alpha-cristobalite GeO2; DFT-PBEsol (remark: doubtful); avg. NN distance rNN: 1.753 Å; lattice parameter c: 7.185 Å; ⟨d⟩ from the Ge site to its 4 NNs: 1.754 Å [experiment: a = 4.99, c = 7.06 Å (α-cristobalite type)]
ZrPI, 2D form, +2% in-plane biaxial strain; DFT-PBEsol; avg. NN distance rNN: 2.701 Å; separation of the outermost nuclei along the surface normal: 3.174 Å; shortest P nearest-neighbour distance: 2.531 Å; longest center-to-vertex distance in the P coordination polyhedron: 2.531 Å
ordered Si0.5Ge0.5 [Pmma, No. 51], (100) biaxial strain, ε∥ = -3%, ε⊥ = 0; DFT-PBEsol; avg. NN distance rNN: 2.335 Å; shortest Ge nearest-neighbour distance: 2.341 Å; longest center-to-vertex distance in the Ge coordination polyhedron: 2.395 Å
TiSi3O8 [Cmmm, No. 65], (100) biaxial strain, ε∥ = -2.4%, ε⊥ = 0; DFT-PBEsol; avg. NN distance rNN: 1.768 Å; shortest Ti nearest-neighbour distance: 1.885 Å; longest center-to-vertex distance in the Ti coordination polyhedron: 1.894 Å
BaSrZr2O6 [R3m, No. 160], (0001) biaxial strain, ε∥ = +2.25%, ε⊥ = 0; DFT-PBEsol; avg. NN distance rNN: 2.228 Å; shortest Zr nearest-neighbour distance: 2.082 Å; longest center-to-vertex distance in the Zr coordination polyhedron: 2.145 Å
Ga2AlSb3 [I-4m2]; DFT-PBEsol; avg. NN distance rNN: 2.653 Å; cell length a: 4.340 Å; lattice parameter c: 18.37 Å; ⟨d⟩ from the Sb site to its 4 NNs: 2.655 Å
Sc2GaN3 [P-3m1, No. 164], constrained to the Sc2InN3 lattice; DFT-PBEsol; avg. NN distance rNN: 2.257 Å; ⟨d⟩ from the Ga site to its 6 NNs: 2.232 Å
WCu [R-3m, No. 166], constrained to the WNi lattice; DFT-PBEsol; avg. NN distance rNN: 2.646 Å; ⟨d⟩ from the Cu site to its 12 NNs: 2.661 Å
RbCl [Fm-3m, No. 225], constrained to the KCl lattice; DFT-PBEsol; avg. NN distance rNN: 3.108 Å; ⟨d⟩ from the Rb site to its 6 NNs: 3.108 Å
Ga2SbBi [R3m], on the lattice of Al2SbBi; DFT-PBEsol; avg. NN distance rNN: 2.684 Å; ⟨d⟩ from the Ga site to its 4 NNs: 2.707 Å
Ga2TeSe, sheet, -1% uniaxial strain in its plane, at right angles to a shortest lattice vector; DFT (r2SCAN); avg. NN distance rNN: 2.499 Å; separation of the outermost nuclei along the surface normal: 4.856 Å; shortest Te nearest-neighbour distance: 2.622 Å; longest center-to-vertex distance in the Te coordination polyhedron: 2.626 Å; in-plane transverse strain: 0.235 %
La3AgSnS7 [P63, No. 173], constrained to the La3AgGeS7 lattice; DFT (r2SCAN); avg. NN distance rNN: 2.537 Å; ⟨d⟩ from the Sn site to its 4 NNs: 2.384 Å
Hf3ZrTiN5 [Imm2], +6.75% shear strain between [010] and [100]; DFT-PBE; avg. NN distance rNN: 2.228 Å; shortest Ti nearest-neighbour distance: 2.188 Å; longest center-to-vertex distance in the Ti coordination polyhedron: 2.253 Å
Sc2O3 [R-3c, No. 167], constrained to the In2O3 lattice; DFT-PBEsol; avg. NN distance rNN: 2.133 Å; ⟨d⟩ from the Sc site to its 6 NNs: 2.186 Å
Zr5C2N3 [C2/m, No. 12], constrained to the Ti5C2N3 lattice; DFT (r2SCAN); avg. NN distance rNN: 2.132 Å; ⟨d⟩ from the Zr site to its 6 NNs: 2.138 Å
Pb2SnNb3O9 [P4/mmm, No. 123], +1.5% [001]/[100] shear strain; DFT-PBEsol; avg. NN distance rNN: 2.175 Å; shortest Nb nearest-neighbour distance: 2.006 Å; longest center-to-vertex distance in the Nb coordination polyhedron: 2.025 Å